r2SCAN run on LaOsRhB2 (F222) finished: principal component of the electric field gradient at the rhodium site = 12.3 ×10²¹ V/m², quadrupole asymmetry parameter for rhodium = 0.28
r2SCAN run on HfTi3Bi (C2/m) finished: principal component of the electric field gradient at the hafnium site = 14.7 ×10²¹ V/m², quadrupole asymmetry parameter for hafnium = 0.13, size of the Hf NMR quadrupolar coupling CQ = 1195 MHz, highest Hf NQR frequency = 256 MHz, principal component of the electric field gradient at the bismuth site = 8.81 ×10²¹ V/m², quadrupole asymmetry parameter for bismuth = 0.81
r2SCAN run on tetragonal RhMnNbTi (P4mm) finished: principal component of the electric field gradient at the titanium site = 0.97 ×10²¹ V/m², quadrupole asymmetry parameter for titanium = 0.00, size of the Ti NMR quadrupolar coupling CQ = 5.82 MHz, highest Ti NQR frequency = 1.25 MHz, principal component of the electric field gradient at the niobium site = -1.40 ×10²¹ V/m², quadrupole asymmetry parameter for niobium = 0.00
r2SCAN run on tetragonal NiCo2W (P4/mmm) finished: principal component of the electric field gradient at the tungsten site = 4.63 ×10²¹ V/m², quadrupole asymmetry parameter for tungsten = 0.00, principal component of the electric field gradient at the cobalt site = -0.87 ×10²¹ V/m², quadrupole asymmetry parameter for cobalt = 0.13, size of the Co NMR quadrupolar coupling CQ = 8.80 MHz, highest Co NQR frequency = 1.88 MHz
r2SCAN run on hexagonal Al9Ni2Ca (P6/mmm) finished: principal component of the electric field gradient at the calcium site = -0.65 ×10²¹ V/m², quadrupole asymmetry parameter for calcium = 0.00, size of the Ca NMR quadrupolar coupling CQ = 0.643 MHz, highest Ca NQR frequency = 0.138 MHz, principal component of the electric field gradient at the nickel site = -2.14 ×10²¹ V/m², quadrupole asymmetry parameter for nickel = 0.00
r2SCAN+rVV10 run on MgSb4Se7 (P-3m1) finished: principal component of the electric field gradient at the magnesium site = 0.142 ×10²¹ V/m², quadrupole asymmetry parameter for magnesium = 0.00, size of the Mg NMR quadrupolar coupling CQ = 0.681 MHz, highest Mg NQR frequency = 0.204 MHz
r2SCAN run on tetragonal FeNb2B2 (P4/mbm) finished: principal component of the electric field gradient at the boron site = 0.19 ×10²¹ V/m², quadrupole asymmetry parameter for boron = 0.52, size of the B NMR quadrupolar coupling CQ = 0.188 MHz, highest B NQR frequency = 0.098 MHz
r2SCAN+U run on RbK2VF6 (P21/c) finished: principal component of the electric field gradient at the rubidium site = -3.48 ×10²¹ V/m², quadrupole asymmetry parameter for rubidium = 0.59, size of the Rb NMR quadrupolar coupling CQ = 11.2 MHz, highest Rb NQR frequency = 5.94 MHz, principal component of the electric field gradient at the potassium site = 1.53 ×10²¹ V/m², quadrupole asymmetry parameter for potassium = 0.95
r2SCAN+U run on LaCrO4 (I41/amd) finished: principal component of the electric field gradient at the lanthanum site = -0.34 ×10²¹ V/m², quadrupole asymmetry parameter for lanthanum = 0.00, size of the La NMR quadrupolar coupling CQ = 1.68 MHz, highest La NQR frequency = 0.359 MHz, principal component of the electric field gradient at the chromium site = 5.60 ×10²¹ V/m², quadrupole asymmetry parameter for chromium = 0.00
r2SCAN run on tetragonal CrW3Ta4 (P4/mmm) finished: principal component of the electric field gradient at the chromium site = -0.87 ×10²¹ V/m², quadrupole asymmetry parameter for chromium = 0.00, size of the Cr NMR quadrupolar coupling CQ = 3.17 MHz, highest Cr NQR frequency = 1.59 MHz
r2SCAN run on tetragonal SnZn2BaGe (I4mm) finished: principal component of the electric field gradient at the barium site = 4.26 ×10²¹ V/m², quadrupole asymmetry parameter for barium = 0.00, size of the Ba NMR quadrupolar coupling CQ = 24.3 MHz, highest Ba NQR frequency = 12.2 MHz, principal component of the electric field gradient at the zinc site = -1.89 ×10²¹ V/m², quadrupole asymmetry parameter for zinc = 0.11
r2SCAN+rVV10 run on monoclinic HfAgKTe3 (P21/m) finished: principal component of the electric field gradient at the potassium site = -0.51 ×10²¹ V/m², quadrupole asymmetry parameter for potassium = 0.98, size of the K NMR quadrupolar coupling CQ = 0.738 MHz, highest K NQR frequency = 0.424 MHz, principal component of the electric field gradient at the silver site = -0.91 ×10²¹ V/m², quadrupole asymmetry parameter for silver = 0.73